Crystal & System & Theory & Remark & C 1s core-level binding energy (CLBE, from the surface's pre-adsorption vacuum level, aligned to one measured peak) [eV] \\
\hline
(101)-oriented α-cristobalite SiO₂ with a single-silanol surface concentration of 4.9 × 10¹⁴ cm⁻² & C atom (in C4H12NO3Si; bonded to 2 H, O and Si) of the adsorbed product of the step O-SiMe2(NMe2)* + O3 → O-SiMe(NMe2)(CH2-OOOH)* (earlier: SiMe2(NMe2)2 binds at O-H and loses NMe2 as HNMe2), adsorbed at an areal density of 0.61/nm² & PBEsol ΔSCF on r2SCAN+rVV10 geometries & its lab check passed, but had no case like this; the product may have lower forms & 291.56 \\